Crystal  Space group  Functional  net spin moment [μB/atom]
Li4ScCoSn2  R3m  DFT (r2SCAN)  0.00